DFT results

Q: What does ωB97X-D3(BJ) give for the product complex of the gas-phase ligand exchange ScBr3 + Al(N(CH3)2)3 → Sc(N(CH3)2)Br2 + Al(N(CH3)2)2Br (singlet)?
A: The Sc–Br distance (bond broken in the reaction) is 4.69 Å, the Mayer bond order (MBO) of the Sc–Br bond cleaved during the reaction is 0.00, the Al–N distance (bond broken in the reaction) is 1.95 Å, the Mayer bond order (MBO) of the Al–N bond cleaved during the reaction is 0.61, the distance between the Sc and N atoms that become bonded in the reaction is 2.13 Å and the Sc-N MBO (bond formed on reaction) is 0.61.

Q: What does ωB97X-D3(BJ) give for the transition state of the gas-phase ligand exchange ScBr3 + SiCl(CH3)3 → ScBr2Cl + SiBr(CH3)3 (singlet path)?
A: The bond-breaking Sc···Br distance is 2.51 Å, the Sc-Br Mayer bond order (breaking bond) is 0.74, the bond-breaking Si···Cl distance is 2.70 Å, the Si-Cl Mayer bond order (breaking bond) is 0.34, the d(Sc–Cl) of the forming bond is 2.36 Å and the Mayer bond index for the forming Sc-Cl bond is 0.75.